| formula | system | theory | remark | vertical level above valence band of monoclinic HfO2 (charge -1 to -2) [eV] | relaxation energy after the vertical transition (charge -1 to -2) [eV] | vertical level above valence band of monoclinic HfO2 (charge -2 to -1) [eV] | relaxation energy after the vertical transition (charge -2 to -1) [eV] | mass-weighted displacement ΔQ between the charge states (-1/-2) [amu^½ Å] |
|---|---|---|---|---|---|---|---|---|
| an O vacancy near the interface of monoclinic HfO2(001) on amorphous SiO2 | 2.5 Å into the monoclinic HfO2 from interface 1, at a site bonded to 4 Hf | DFT-HSE06 | one site in one model; this method missed its lab check | 6.16 | 0.67 | 4.72 | 0.78 | 2.5 |